DFT results

formula & space group & functional & bulk resistivity times mean free path along the axis where the product is largest [×10⁻¹⁶ Ω m²] \\
\hline
Ba2Pd6AlSn & C2/m, monoclinic & r2SCAN & 36.7 \\